First-principles data

DD-PBE0 on HSE06 geometries run on wurtzite GaN in P63mc, Mn on Ga's site next to a vacancy of N, charge 0, spin 5/2, about Cs symmetry, nucleus: Ga with 4 N at 1.91 to 1.95 Å, 3.16 Å from the atom with the most spin (remark: the isotropic part lacks core polarization) finished: gallium-69 contact hyperfine constant = 10.8 MHz, ⁶⁹Ga anisotropic hyperfine parameter b (A∥ = a + 2b) = 0.68 MHz